With DD-r2SCAN, we obtain for a germanium divacancy in zinc blende Si0.5Ge0.5 (ordered alloy, total magnetic moment 1 μB for q = -1 and 0 μB for q = -2) (remark: the same atoms are lower as another defect; such values missed their lab check) a vertical emission energy for radiative electron capture at charge state -1 of 0.22 eV, a vertical optical ionization energy, electron to the conduction band, initial charge state -2 of 0.57 eV, a photon energy of vertical emission on hole capture at charge -2, if radiative of 0.53 eV and a vertical optical ionization energy, hole to the valence band, initial charge state -1 of 0.88 eV.